wurtzite GaN with 8.33% Y on the cation sublattice, stress-free, Ga44Y4N48 SQS supercell, one configuration by DFT-LDA (remark: not checked against measurements) => longitudinal wave velocity along the c axis at constant electric displacement 7.52 km/s